r²SCAN run on tetragonal AlPO4 (aluminum phosphate) (I-42m) finished: compression modulus = 50 GPa; vs lab value: AlPO4 (phase not stated): bulk modulus 36 GPa
r²SCAN run on monoclinic Y4Si7 (C2), spin polarisation off finished: formation energy = -0.70 eV atom⁻¹